Calculated properties

Calculations on Ru(CH3NC(CH2)NCH3)(Me-amd)(CO)2 adsorbed on Ru(10-11) (Me-amd: N,N'-dimethylacetamidinate) with optB88-vdW//rev-vdW-DF2 (remark: the same calculation in rev-vdW-DF2 missed its lab check) yield a formation energy (against Ru(s), CH4(g), NH3(g), H2O(g) and H2(g)) of 7.76 eV.

Calculations on ring-C6 adsorbed on Mo(321) (ring-C6: a ring of bare carbon atoms) with r2SCAN+rVV10//rev-vdW-DF2 (remark: the same calculation in rev-vdW-DF2 missed its lab check) yield a formation energy (against CH4(g) and H2(g)) of 9.11 eV.

Calculations on a single O atom bound to the Rh(111) slab already carrying 1.9 C2H5C5H4 fragments per nm² (supercell area of 1.57 nm²) with RPBE//rev-vdW-DF2 (remark: the same calculation in rev-vdW-DF2 missed its lab check on clean surfaces) yield a formation energy (against H2O(g) and H2(g)) of 0.48 eV.